Simulation summary

monoclinic HfO2 (space group P21/c), vanadium (V, which isn't a vacancy) on Hf's site, net spin 0 μB at charge +1 and 1 μB at charge 0
functional: DD-r2SCAN
remark: the host also self-traps holes; such barriers missed their lab check, and real ones can be far lower
classical capture barrier from the configuration-coordinate curves (hole capture at charge 0): 0.23 eV
Marcus capture barrier (hole capture at charge 0): 0.10 eV

reaction Mo((CH3)3CN)2(N(CH3)2)2* → Mo((CH3)3CN)(N(CH3)2)2* + (CH3)3CN* on Mo(110)
functional: r2SCAN+rVV10//rev-vdW-DF2
remark: the same calculation in rev-vdW-DF2 missed its lab check
activation barrier from the adsorbed reactant: 0.46 eV
energy of the transition state relative to the gas-phase reactant: -4.81 eV

polar o-ZrO$_2$ with 3.12% of the cations replaced by Ba and 1.56% of the O sites left vacant as compensation, (001) layer under equibiaxial strain of +3%, one Zr$_{31}$BaO$_{63}$ special quasi-random cell, domain-wall-free switching with interchange of spacer and polar sublayers
functional: r2SCAN+rVV10
remark: not checked against measurements; the path passes a structure below both polar states
switching barrier: 14.4 meV per formula unit

the aqueous cleavage of the Si-N bond of Si(NH2)3-NHSiH3 (a cluster model of silicon nitride) by H2O2 (keeping its O-O bond), 3 further explicit waters, etchant at 1 mol/L, an alternative to the lowest path found, associative path
functional: ωB97M-V/SMD//B3LYP-D4
remark: this method missed its lab check; ωB97M-V's Si-N barriers are far below those from measured etch rates
Gibbs energy barrier at 25 °C (largest rise from the reactants or any minimum reached first): 54.5 kJ/mol

isolated system of one neutral beryllium atom and one neutral scandium atom, lowest-lying state found, unrestricted orbitals
functional: scalar-relativistic r2SCAN
net number of unpaired spins (0.3 Å apart): 1
net number of unpaired spins (0.35 Å apart): 1
net number of unpaired spins (0.4 Å apart): 1
net number of unpaired spins (0.45 Å apart): 1
net number of unpaired spins (0.5 Å apart): 1
net number of unpaired spins (0.6 Å apart): 1

TiN(100) from a bare start, with 5.6 N per nm² substituted, each by 3 F, simulation cell with a 0.71 nm² cross-section parallel to the surface
functional: RPBE//r2SCAN+rVV10
remark: a rebuilt layer, which a real surface needn't reach
work function: 5.23 eV
change in work function from the unmodified surface: 2.60 eV

Cu (space group Fm-3m), N-O pair (interstitial N and interstitial O), 108-site supercell
functional: DFT-r2SCAN
N-O distance (in the most stable configuration found): 3.71 Å

a-In$_2$O$_3$, O atom (bonded to 4 In; 2.92 Å from the defect) at interstitial H (charge -1; as H on metal; nearest metals In at 1.9 Å, In at 2.0 Å, In at 2.9 Å, In at 3.0 Å and In at 3.2 Å)
functional: LAK on r2SCAN geometries
remark: such values missed their lab check; a learned potential made the glass; usually not the lowest form at this charge
quadrupole coupling C_Q of ¹⁷O: -1.74 MHz

zinc blende Si$_{0.5}$Ge$_{0.5}$, (V$_{Ge}$ + V$_{Si}$) complex, an ordered alloy, charge -2, spin 1, about Cs symmetry, nucleus: Ge with 4 Si at 2.40 to 2.43 Å, 4.06 Å from the atom with the most spin, mean of 2 alike
functional: DFT-HSE06
net spin on the atom (in its Voronoi cell): 0.032 electrons
net s spin on the atom (in its PAW sphere): 0.004 electrons
net p spin on the atom (in its PAW sphere): 0.016 electrons
net d spin on the atom (in its PAW sphere): 0.001 electrons

TiO$_2$:Dy,H (rutile, 1 Dy_Ti + 1 H_i in 8 f.u.), minimum-energy configuration among those examined, no residual stress, sp. gr. P1, rutile parent-cell axes (a ≤ b)
functional: r2SCAN+rVV10
remark: this method missed its lab check; the cell is polar, so this may be a frozen ferroelectric's response; undoped rutile TiO2 comes out much too soft
soft-mode frequency along a: 181 cm-1
soft-mode frequency along b: 181 cm-1
soft-mode frequency along c: 108 cm-1
soft-mode share of the ionic permittivity along a: 0.56
soft-mode share of the ionic permittivity along b: 0.51
soft-mode share of the ionic permittivity along c: 0.28

borophosphosilicate glass (Si$_{28}$B$_6$P$_4$O$_{75}$, B:P:Si = 3:2:14), reaction B-O + H2O → B-OH + H-O of one molecule with one B-O bond, B–O scission at a site chosen as representative, 1.35 Å bond, target B bound to 3 O, leaving-group O shared by 1 B and 1 Si with a bridging angle of 142°
functional: r2SCAN on r2SCAN+rVV10 geometries
remark: the same calculation in r2SCAN+rVV10 missed its lab check on reaction energies; the glass is a bond-switching model
reaction energy (from the free gas and the empty glass, negative if favourable): -0.05 eV

CH$_3$CH$_2$C* ⟶ CH$_3$CHC* + H* at the Si-terminated (011) facet of PtSi (lattice constants b < a < c)
functional: harmonic transition-state theory on optB88-vdW//rev-vdW-DF2
remark: the same calculation in rev-vdW-DF2 missed its lab check on barriers; the surface itself rearranges
log10 of the forward rate constant in s⁻¹ (200 °C): 5.7
log10 of the forward rate constant in s⁻¹ (300 °C): 7.0
log10 of the forward rate constant in s⁻¹ (400 °C): 7.8
log10 of the backward rate constant in s⁻¹ (300 °C, per site at unit coverages): 3.5

unimolecular decomposition of the free BOF$_2$ cation to F + BOF⁺
functional: ωB97M-V//ωB97X-D3(BJ)
remark: not checked against measurements
dissociation energy at 0 K: 2.93 eV

ZnInGaO4 (space group R3m), Sb on Ga's site, ordered model, neutral
functional: DFT-r2SCAN
remark: rough, as an atom is too loosely held to be harmonic
on-site force constant of Sb (softest direction): 16.4 eV/Å²
on-site force constant of Sb (intermediate direction): 17.4 eV/Å²
on-site force constant of Sb (stiffest direction): 19.8 eV/Å²

uncharged 180° domain wall in an NbOI2-type monolayer of NbOI2, at +4% strain along the metal-oxygen chain axis with the other axis held, started between two pairs of chains, two walls per 4 cells
functional: DFT (LDA)
remark: not checked against measurements; the wall may be at a saddle, and functionals differ widely
wall energy (negative if stripes are preferred): 0.42 meV/Å
wall width (from the steepest gradient between rows): 4.3 Å
peak polar displacement between the walls as a share of the uniform layer's: 1

the reaction Ru(Cp)* + O* → Ru* + cyclo[CH(O)CHCHCHCH]* on Ru(10-11)
functional: harmonic transition-state theory on optB88-vdW//rev-vdW-DF2
remark: the same calculation in rev-vdW-DF2 missed its lab check on barriers; the path may rise further; a lower path, on which other bonds change too, may exist; only an estimate, as no saddle converged
log10 of the forward rate constant in s⁻¹ (200 °C, per site at unit coverages): -15.4
log10 of the forward rate constant in s⁻¹ (300 °C, per site at unit coverages): -10.7
log10 of the forward rate constant in s⁻¹ (400 °C, per site at unit coverages): -7.4
log10 of the backward rate constant in s⁻¹ (300 °C, per site at unit coverages): 0.5

amorphous In-Ga-Zn-O (In:Ga:Zn = 1:3:2), O atom (bonded to 1 In, 1 Ga and 1 Zn at 1.81 to 2.09 Å), pristine, quenched model 7
functional: HSE06 on r2SCAN geometries
remark: such values missed their lab check; a learned potential made the glass
quadrupole coupling C_Q of ¹⁷O: 5.33 MHz

Zn$_{12}$Lu (space group I4/mmm), r2SCAN-relaxed structure
functional: LAK + Boltzmann transport with a constant relaxation time
remark: the same calculation in r2SCAN missed its lab check on Hall coefficients for a constant mean free path; the mean Hall coefficient's sign depends on the scattering that is assumed
ordinary weak-field Hall coefficient at 295 K (negative if electron-like) (field along a): -2.59 ×10⁻¹⁰ m³/C
ordinary weak-field Hall coefficient at 295 K (negative if electron-like) (field along c): 1.39 ×10⁻¹⁰ m³/C
ordinary weak-field Hall coefficient at 295 K (negative if electron-like) (averaged over directions): -1.26 ×10⁻¹⁰ m³/C

nitrided SiO$_2$ layer on (11$\bar{2}$0)-oriented 4H-SiC, Si atom (bonded to 1 O at 1.60 Å, 1 N at 1.76 Å and 2 C at 1.84 to 1.88 Å; 1.8 Å from the defect's centre; 0.8 Å into the 4H-SiC from the interface) at a C dangling bond (backed by three Si) (charge 0; spin moment 1 μB; 0.8 Å into the 4H-SiC from the interface) in a stack
functional: r2SCAN ΔSCF on HSE06 geometries
remark: atoms' shifts narrowly missed their lab check; one small model of the interface; the mean of any spin-split line; the frozen core made Si's shifts 12% too large in test molecules
core-level Si 2p binding-energy shift (relative to the same atom without the defect): -0.07 eV

a-Ga$_2$O$_3$, Ga atom (with a share of the trapped electrons; neighbours O at 1.95, 1.97, 1.98 and 2.21 Å; nearest metal Ga at 2.51 Å; 3.36 Å from the defect) at interstitial H (charge -1; as a hydroxyl; nearest metals Ga at 2.4 Å, Ga at 2.6 Å, Ga at 2.7 Å, Ga at 2.8 Å and Ga at 2.9 Å)
functional: HSE06 ΔSCF on r2SCAN geometries
remark: not checked against measurements; a learned potential made the glass; metals trap two of the electrons, and in HSE06 such forms are almost never as stable as charge +1; includes a lasting rearrangement of the glass; without the cell's charged background, about 0.2 eV higher per unit of positive charge
core-level Ga 2p binding-energy shift (relative to its element's mean in the defect-free film): -0.39 eV

dissociation step *Al(CH$_3$)$_2$Cl → *Al(CH$_3$)Cl + *CH$_3$ on the (110) facet of RhAl terminated by both Al and Rh
functional: rev-vdW-DF2
remark: this method missed its lab check
activation barrier from the adsorbed reactant: 0.00 eV
energy of the transition state relative to the gas-phase reactant: -1.62 eV

single Pt atom on freestanding 1T-PtSe$_2$ monolayer with two Se vacancies at nearest sites on opposite faces
functional: rev-vdW-DF2 on r2SCAN+rVV10 geometries
remark: the same calculation in r2SCAN+rVV10 missed its lab check
binding energy (at its deepest site, against the free atom, positive if bound): 5.75 eV
energy relative to the free atom (at the transition state for passing through): -4.00 eV
energy relative to an adatom on the pristine sheet (at its deepest site): -2.25 eV
energy relative to an adatom on the pristine sheet (at the transition state for passing through): -0.49 eV

m-ZrO$_2$, Ru$_{Zr}$ center, charge state -2
functional: DFT-r2SCAN
Bader charge of O (one atom 2.0 Å from the defect's centre): -1.21 e
Bader charge of O (one atom 2.1 Å from the defect's centre, the lower in value of 2 sorts there): -1.29 e
Bader charge of O (mean over 2 atoms 2.1 Å from the defect's centre, the higher in value of 2 sorts there): -1.22 e
Bader charge of O (one atom 2.2 Å from the defect's centre): -1.32 e
Bader charge of O (one atom 2.3 Å from the defect's centre): -1.30 e
Bader charge of O (one atom 2.9 Å from the defect's centre): -1.31 e

an isolated pair of neutral Br and Pb atoms, lowest electronic state found, head-on collision, by centre-of-mass energy
functional: scalar-relativistic r2SCAN
remark: not checked against measurements; lacks spin-orbit coupling, which matters here
distance of closest approach (at 1 eV): 1.981 Å
distance of closest approach (at 3 eV): 1.902 Å
distance of closest approach (at 10 eV): 1.733 Å
distance of closest approach (at 30 eV): 1.505 Å
distance of closest approach (at 100 eV): 1.216 Å

second transition state in the aqueous cleavage of the Hf-O bond of HfF3-OSi(OH)3 (a cluster model of a silicate of Hf) by H3PO4, 3 further explicit waters, etchant at 1 mol/L, a path on which the metal first binds the new group; at this point: H transfer
functional: ωB97M-V/SMD//B3LYP-D4
Hf-O Wiberg bond order (bond to the leaving group): 0.70
intrinsic atomic orbital charge on the central Hf: 1.86 e
intrinsic atomic orbital charge on the leaving O: -0.97 e

reaction of RhCl(CO)$_2$ with Si$_2$H$_6$ to form Rh(SiH$_3$)(CO)$_2$ and SiH$_3$Cl in the gas phase
functional: transition-state theory with Eckart tunneling on ωB97M-V//ωB97X-D3(BJ)
remark: not checked against measurements; in ωB97M-V at 300 °C it's limited by collisions, so only an upper bound; overstated, as the saddle lies below the reactants
log10 of the rate constant in cm³ molecule⁻¹ s⁻¹ (100 °C, high-pressure limit): -9.5
log10 of the rate constant in cm³ molecule⁻¹ s⁻¹ (200 °C, high-pressure limit): -9.4
log10 of the rate constant in cm³ molecule⁻¹ s⁻¹ (300 °C, high-pressure limit): -9.4
log10 of the rate constant in cm³ molecule⁻¹ s⁻¹ (400 °C, high-pressure limit): -9.4

CHCHCCHCH on Al-terminated θ-CuAl$_2$(001)
functional: optB88-vdW//rev-vdW-DF2
remark: the same calculation in rev-vdW-DF2 missed its lab check
formation energy (against CH4(g) and H2(g)): 5.11 eV

gas-phase reaction [ZnMe(NEtMe)]2 → 2 ZnMe(NEtMe)
functional: a collision-limit estimate on CCSD(T)//PBE0-D3(BJ)
remark: not checked against measurements
log10 of an upper bound on the high-pressure rate constant in s⁻¹ (200 °C): 3.1
log10 of an upper bound on the high-pressure rate constant in s⁻¹ (300 °C): 6.0
log10 of an upper bound on the high-pressure rate constant in s⁻¹ (400 °C): 8.0

reaction SO$_2$F$_2$(g) + e⁻ → SOF$_2$⁺(g) + O⁻(g) + e⁻
functional: CCSD(T)//ωB97X-D3(BJ)
remark: not checked against measurements
thermochemical threshold energy at 0 K: 14.98 eV

CsCl-type LiHg (space group Pm-3m)
functional: DFT-PBEsol
lattice constant a: 3.258 Å
expt.: a = 3.29 Å (CsCl type, 298 K)

amorphous SiO$_2$ surface with an OH density of 4.1 nm⁻², reaction Ru(acac)2(CO)2 → Ru(acac)2(CO)* + CO (Ru(acac)2(CO)2 = bis(acetylacetonato)dicarbonylruthenium) at a full inhibitor layer of bis(dimethylamino)dimethylsilane (bound by SiMe2(NMe2)2 + H* → SiC4H12N* + C2H7N; 2.1 per nm²), cell footprint 1.45 nm²
functional: optB88-vdW//r2SCAN+rVV10
remark: not checked against measurements; one patch of a glass that a learned potential made; the slab has a lower form
transition-state energy (relative to the separated reactants): 1.23 eV
activation barrier (from the adsorbed state): 2.33 eV
shift of the transition-state energy by the inhibitor (inhibited less uninhibited surface, each at its best site): 0.77 eV
reaction energy (from the separated reactants to the adsorbed products): 0.99 eV
reaction energy (from the separated reactants to the separated products): 1.01 eV

MgO (space group Fm-3m), interstitial Au
functional: r2SCAN with HSE06 band edges
remark: a lower state may be missing; a charge may not be stable
zero phonon line (hole capture at charge 0): 5.18 eV
relaxation energy (hole capture at charge 0): 1.59 eV
mean phonon energy (hole capture at charge 0): 53 meV
classical barrier to nonradiative capture (hole capture at charge 0): 2.03 eV
emission width at 300 K (hole capture at charge 0): 0.78 eV